Calculated properties

Q: What does DFT-r2SCAN give for VMnCo6 in Amm2, #38?
A: The lattice parameter a is 3.930 Å, the b is 4.905 Å, the unit-cell parameter c is 8.498 Å, the volumetric mass density is 9.317 g/cm³, the average nearest-neighbor distance ⟨d_NN⟩ is 2.407 Å and the average nearest-neighbor distance around V (CN = 12) is 2.449 Å.